DFT results

We ran PBE+D4 on SrAg₄AsSb (R3m) (-0.8% [0001] uniaxial strain) and found that its calculated energy gap is 0.0 eV. When ordered Si₀.₅Ge₂.₅N₄ (Pm) (+1.6% biaxial strain parallel to (001), zero out-of-plane strain) is calculated with DFT-r2SCAN, the calculated energy gap is 2.7 eV.